Simulation summary

Within r2SCAN, Ba4Ag3Sn (Pmm2) is found to have a states at the Fermi level of 0.65 per eV per atom.
Ba3Pt2Ga9 (Immm) was studied in r2SCAN, where its states at the Fermi level equals 0.38 per eV per atom.
orthorhombic Sc2PdPtGa4 (Amm2) was studied in r2SCAN, where its states at the Fermi level equals 0.37 per eV per atom.
monoclinic Pd5AuH4 (C2/m) was studied in r2SCAN, where its states at the Fermi level equals 0.23 per eV per atom.
Within r2SCAN, monoclinic La6Ir3Au (P21/m) is found to have a states at the Fermi level of 0.61 per eV per atom.
monoclinic CaZn2Ge2 (C2/m) was studied in r2SCAN, where its states at the Fermi level equals 0.11 per eV per atom.
Within r2SCAN, tetragonal Ti4SiBi2 (I4/mcm) is found to have a states at the Fermi level of 0.94 per eV per atom.
tetragonal Y5RhIr4 (P4/mmm) was studied in r2SCAN, where its states at the Fermi level equals 0.26 per eV per atom.
hexagonal YCo4Ga (P6/mmm) was studied in r2SCAN, where its states at the Fermi level equals 0.69 per eV per atom.
Within r2SCAN, tetragonal LaMg8Ni4 (I4/mmm) is found to have a states at the Fermi level of 0.63 per eV per atom.
tetragonal IrAuZn2 (I4/mmm) was studied in r2SCAN, where its states at the Fermi level equals 0.25 per eV per atom.
Within r2SCAN, hexagonal Zr2NiZn3 (P63/mmc) is found to have a states at the Fermi level of 0.76 per eV per atom.
Within r2SCAN, orthorhombic Ti6Fe5Ir (Immm) is found to have a states at the Fermi level of 0.45 per eV per atom.
Within r2SCAN, hexagonal NbCrGaC (P-6m2) is found to have a states at the Fermi level of 0.40 per eV per atom.
Within r2SCAN, trigonal SrPt2ZnGa2 (P-3m1) is found to have a states at the Fermi level of 0.39 per eV per atom.
Within r2SCAN, tetragonal Ca2Cu3AuAs4 (P-4m2) is found to have a states at the Fermi level of 0.32 per eV per atom.
monoclinic Y6GeAs2Te3 (C2/m) was studied in r2SCAN+rVV10, where its states at the Fermi level equals 0.32 per eV per atom.
Within r2SCAN, hexagonal MoNi5 (P-62m) is found to have a states at the Fermi level of 1.09 per eV per atom.
Within r2SCAN, V4AlC2S (P-6m2) is found to have a states at the Fermi level of 0.65 per eV per atom.
Within r2SCAN, tetragonal ZrAg2Zn3 (P4/mmm) is found to have a states at the Fermi level of 0.39 per eV per atom.
BaLa3Se4 (Cmmm) was studied in r2SCAN+rVV10, where its states at the Fermi level equals 0.48 per eV per atom.
tetragonal SrCoRuP2 (I-4m2) was studied in r2SCAN, where its states at the Fermi level equals 0.33 per eV per atom.
tetragonal HfNiCu (I4mm) was studied in r2SCAN, where its states at the Fermi level equals 0.37 per eV per atom.
Within r2SCAN, tetragonal Zr3Fe2Pd (P4/mmm) is found to have a states at the Fermi level of 0.59 per eV per atom.
Within r2SCAN, tetragonal LaFeGeN (P4/nmm) is found to have a states at the Fermi level of 0.33 per eV per atom.
Within r2SCAN, triclinic V13Mn2 (P-1) is found to have a states at the Fermi level of 1.14 per eV per atom.
trigonal Li3AmP2 (P-3m1) was studied in r2SCAN, where its states at the Fermi level equals 0.51 per eV per atom.
Within r2SCAN, YCo2Ga3 (Cmcm) is found to have a states at the Fermi level of 0.52 per eV per atom.
Within r2SCAN, orthorhombic Ca3AgGa (Cmcm) is found to have a states at the Fermi level of 0.65 per eV per atom.
cubic Ra2AmReO6 (Fm-3m) was studied in r2SCAN, where its states at the Fermi level equals 0.23 per eV per atom.
tetragonal ScHf2InC (P4/mmm) was studied in r2SCAN, where its states at the Fermi level equals 0.43 per eV per atom.
Ag5Sb (Cmmm) was studied in r2SCAN, where its states at the Fermi level equals 0.27 per eV per atom.